Simulation summary

Crystal & Symmetry & Theory & Remark & ω$_{max}$(Γ) [cm-1] \\
\hline
Hf-Mn-Ir-Rh compound HfMnIrRh & F$\bar{4}$3m & GGA-PBEsol & without LO-TO splitting & 207 \\